Simulation summary

r2SCAN gives an isolated sheet of SnSe (+3% in-plane biaxial strain) (remark: doubtful: it relaxed to a cell whose proportions differ from the given one's by over 8%) a calculated band gap of 1.76 eV.